First-principles data

iridium monosilicide in Pnma, #62, V$_{Ir}$; RPBE + transition-state theory with r2SCAN vibrations (remark: the same calculation in r2SCAN missed its lab check on diffusion in compounds; the perfect crystal would probably distort at 0 K; a lower path may exist; the crystal distorts easily, so it may depend on the cell; an unusually small prefactor, for which the harmonic approximation is untested); log10 of the defect's own diffusion coefficient in cm²/s at 300 °C (along c): -27.8
isolated neutral Co–W atom pair, for the lowest-energy unrestricted determinant found; scalar-relativistic Hartree-Fock (remark: unlike r2SCAN's); net number of unpaired spins (0.4 Å apart): 3; net number of unpaired spins (0.5 Å apart): 5; net number of unpaired spins (0.7 Å apart): 3; net number of unpaired spins (1.1 Å apart): 1; net number of unpaired spins (1.2 Å apart): 1; net number of unpaired spins (1.5 Å apart): 1
4H-SiC(0001), with one OH on each top Si atom, band of the O-H stretch of hydrogen-bonded OH bonded to Si (3 modes per cell) at the reacting site before the step O-H* + SiMe3(NMe2) → O-SiMe3* + HNMe2, 1.0 nm² cell; GGA-PBEsol (remark: an idealized termination); harmonic wavenumber (intensity-weighted mean): 3466 cm-1
methylated amorphous SiO$_2$ as a model for SiOCH, with 2.8 Si–CH$_3$ nm⁻² and 1.4 OH nm⁻², H2 adsorbed on a full inhibitor layer of pivalic acid (bound by tBuCOOH + OH* → C5H9O2* + H2O; 0.7 per nm²), A = 1.45 nm², P = 10 Pa; transition-state theory on HSE06-D3(BJ)//r2SCAN+rVV10 (remark: r2SCAN+rVV10 missed its lab check on layers' densities and losses; one patch of a glass that a learned potential made; the slab may have a lower form); log10 of the equilibrium fractional coverage by the intact molecule, ignoring reactions (250 °C): -6.5